Computed values

When HfO2 with the monoclinic P21/c structure, Ba acceptors on 3.12% of the cation sublattice, O-site vacancies (1.56%) providing charge compensation (0% biaxial strain relative to the polar phase's (111) plane, lowest-energy orientation for this phase, one Hf31BaO63 SQS cell) is calculated with r²SCAN+rVV10 (remark: the monoclinic phase is strongly distorted), the effective coordination number of Ba is 5.9, the mean bond length of Ba is 2.544 Å, the effective coordination number of Hf is 6.1, the mean bond length of Hf is 2.110 Å, the effective coordination number of O is 3.1 and the mean bond length of O is 2.115 Å. When ZrO2 with the monoclinic P21/c structure, Ba acceptors on 3.12% of the cation sublattice, O-site vacancies (1.56%) providing charge compensation (+2% biaxial strain relative to the polar phase's (111) plane, lowest-energy orientation for this phase, one Zr31BaO63 SQS cell) is calculated with r²SCAN+rVV10, the effective coordination number of Ba is 6.3, the mean bond length of Ba is 2.586 Å, the effective coordination number of Zr is 6.6, the mean bond length of Zr is 2.138 Å, the effective coordination number of O is 3.3 and the mean bond length of O is 2.136 Å. We ran r²SCAN+rVV10 on ZrO2 in the tetragonal P42/nmc structure with Ba replacing 6.25% of the cations, charge-balanced by vacancies on 3.12% of the O sites (0% biaxial strain relative to the polar phase's (001) plane, lowest-energy orientation for this phase, one Zr30Ba2O62 SQS cell) (remark: the tetragonal cell is distorted, and is tetragonal only on average) and found that its effective coordination number of Ba is 8.0, its mean bond length of Ba is 2.642 Å, its effective coordination number of Zr is 6.6, its mean bond length of Zr is 2.157 Å, its effective coordination number of O is 3.3 and its mean bond length of O is 2.162 Å.